First-principles data

WRu₂Ni (I4/mmm, #139) was studied in r2SCAN, where its N(E) within ~0.2 eV of EF equals 1.030 states/eV per atom and its Fermi velocity averaged over the Fermi surface equals 4.067 10⁵ m/s.